First-principles data

InMg$_6$Ba$_2$ in C2/m; DFT (PBEsol); average volume per atom 29 Å^3/atom
SnSSe in F-43m, (001) surface, 10.6 Å film; hybrid DFT (HSE06); calculated minimum direct band gap 1.257 eV
Au2AgIn2Sn in P-4m2; HISS; density of states N(E) averaged over approximately E$_F$ ± 0.4 eV 0.306 states/eV per atom
Ru$_2$CaS$_5$O in Cm; SOGGA (remark: doubtful: it includes the strain energy of another functional's geometry); CaRu$_2$O$_6$–CaRu$_2$S$_6$ mixing energy (P$\bar{3}$1m endmembers as reference) 29.5 meV/atom